Computed values

compound, case, theory, remark, energy change of the overall reaction per etched atom [eV]
amorphous Al2O3 with 7.2 F/nm², "reaction Al* + 3 F* + Si(CH3)3(OCH3)(g) → Al vacancy + AlF2(OCH3)(g) + SiF(CH3)3(g) at a top Al atom (originally bonded to 2 O and 2 F), surface unit cell of 1.11 nm²", rev-vdW-DF2//r2SCAN+rVV10, "r2SCAN+rVV10 missed its lab check on which materials etch; one patch of a glass that a learned potential made; the surface is metastable, as it has a lower form", 2.72